Computed values

Crystal & Space group & Case & Functional & Remark & Result \\
\hline
tetragonal Hf2Ti4In2C & I4/mmm & neutral interstitial Hf, 36-atom cell & DFT-PBEsol & - & density of states within about 0.4 eV of the Fermi energy 0.930 states/eV per atom \\
rhombohedral CaGa2As2O7 & R32 & - & SOGGA11 & doubtful: it includes the strain energy of another functional's geometry & formation energy per atom -1.51 eV atom⁻¹ \\
RbICl & P-1 & Ba substituting for Rb, 1 in 10 & r2SCAN+D3(BJ)-ATM & - & ΔE_sub -2.22 eV \\
hexagonal Hf2GeSb & P63/mmc & neutral vacancy on the Ge sublattice, 32-atom cell, from the pure elements & r2SCAN+SOC & doubtful: it includes the strain energy of another functional's geometry & formation enthalpy 3.68 eV \\
(100) monoclinic TaW5 surface & C2/m & 9.5 Å film & HSE12s & - & vacuum work function 4.05 eV \\
trigonal Y6RhTe2 & P31m & S dopant on a Te site, 1 in 6 & DFT-HSE06 & - & ΔE_sub 0.14 eV \\
Pd2Au3CuSn6 & P-3m1 & (10-10) surface, 7.2 Å film & r2SCAN+SOC & doubtful: it includes the strain energy of another functional's geometry & γ_surf 0.81 J/m2 \\
Pt3TeSSe4 & P3m1 & Bi substituting for Se (site 4 of 4), 1 in 16 & OFR2 & doubtful: it includes the strain energy of another functional's geometry & ΔE_sub 0.22 eV \\